Calculated properties

cubic rhenium trioxide, +1.5% biaxial strain in the (110) plane, other dimensions held | TPSS | mean Fermi velocity 8.214 10⁵ m/s | energy relative to the unstrained cell 9.907 meV/atom | mean in-plane stress, positive in tension 8.034 GPa